Task: estimate the r2SCAN result for the (311) surface of Mn (Fm-3m, #225) (13.6 Å thick film) (remark: doubtful).
Answer: surface energy 3.5 J/m2

Task: estimate the PBE result for the (010) surface of C49 HfGe₂ (7.4 Å thick film) (remark: doubtful: it includes the strain energy of another functional's geometry).
Answer: surface energy 1.2 J/m2

Experiment gives SiO2 (phase not stated) a mean surface energy of 0.307 J/m² (silica).
Q: What does r2SCAN give for the (110) surface of SiO₂ (C222₁, #20) (4.3 Å thick film) (remark: doubtful: it includes the strain energy of another functional's geometry)?
A: The surface energy is 0.7 J/m2.

Task: estimate the PBE result for the (110) surface of Sc2BC2 (I4/mmm) (4.7 Å film).
Answer: surface energy 1.2 J/m2

Q: What does PBE give for the (001) surface of Sc2AlN3 (C2/m) (11.8 Å film)?
A: The surface energy is 1.9 J/m2.

Task: estimate the PBE result for the (001) surface of MgAg₂ (Cmcm, #63) (9.5 Å thick film) (remark: doubtful: it includes the strain energy of another functional's geometry).
Answer: surface energy 0.7 J/m2

Q: What does PBE give for the (11-20) surface of Ga₃AlAs₃Sb (P3m1, #156) (10.3 Å thick film)?
A: The surface energy is 0.4 J/m2.

Q: What does PET-MAD-S 1.6+D3(BJ) (machine-learned potential) give for the (11-20) surface of RbLaF4 (R-3m) (6.2 Å film)?
A: The surface energy is 0.6 J/m2.

Task: estimate the WC result for the (11-20) surface of Zn₄SSe₂Te (P3m1, #156) (10.0 Å thick film) (remark: doubtful: it includes the strain energy of another functional's geometry).
Answer: surface energy 0.3 J/m2

Experimentally, Ga (Cmce) has a mean surface energy of 0.767 J/m² (283 to 293 K).
Q: What does PBEsol give for the (001) surface of Ga (Cmce) (6.7 Å film)?
A: The surface energy is 0.6 J/m2.

Q: What does AM05 give for the (11-20) surface of ordered CdS₀.₇₅Te₀.₂₅ (R-3m, #166) (9.7 Å thick film) (remark: doubtful: it includes the strain energy of another functional's geometry)?
A: The surface energy is 0.6 J/m2.

Q: What does PET-MAD-S 1.6 (machine-learned potential) give for the (11-20) surface of PbCdSnTe₃ (P3m1, #156) (4.4 Å thick film)?
A: The surface energy is 0.1 J/m2.

Q: What does PBE give for the (010) surface of Fe₃Co₂Ni (Cmmm, #65) (17.5 Å thick film)?
A: The surface energy is 2.3 J/m2.

Task: estimate the PBEsol result for the (11-20) surface of BaSi₂ (P6/mmm, #191) (4.1 Å thick film).
Answer: surface energy 0.7 J/m2

Task: estimate the PBEsol result for the (11-20) surface of Ga₂AlSbAs₂ (P3m1, #156) (4.1 Å thick film).
Answer: surface energy 0.5 J/m2

Q: What does PBE give for the (001) surface of PtSiS (P213) (5.8 Å film)?
A: The surface energy is 0.3 J/m2.

Q: What does PBE give for the (001) surface of CrB-type ZrNi (10.2 Å thick film)?
A: The surface energy is 1.9 J/m2.

Task: estimate the PBEsol+D3 result for the (110) surface of CsCl-type RbCl (8.2 Å thick film).
Answer: surface energy 0.4 J/m2

Q: What does EAM (force field) give for the (11-20) surface of FeCoPt (P3m1, #156) (5.3 Å thick film)?
A: The surface energy is 2.5 J/m2.

Q: What does PBE give for the (111) surface of PdCd₃ (Pm-3m, #221) (4.8 Å thick film) (remark: doubtful: it includes the strain energy of another functional's geometry)?
A: The surface energy is 0.5 J/m2.

Task: estimate the PET-OMat-S (machine-learned potential) result for the (11-20) surface of CSi₂ (P3m1, #156) (4.8 Å thick film).
Answer: surface energy 1.4 J/m2

Task: estimate the PBE result for the (001) surface of fcc Ru (3.8 Å thick film) (remark: doubtful: it includes the strain energy of another functional's geometry).
Answer: surface energy 3.0 J/m2

Q: What does PET-MAD-S 1.6 (machine-learned potential) give for the (11-20) surface of GeSiCSn (R3m) (3.8 Å film)?
A: The surface energy is 1.0 J/m2.

Q: What does PBEsol give for the (10-10) surface of O1-LiTiS₂ (5.9 Å thick film)?
A: The surface energy is 0.8 J/m2.